We ran revPBE on SnMoSSe3 [P3m1] and found that its calculated band gap is 0.00 eV.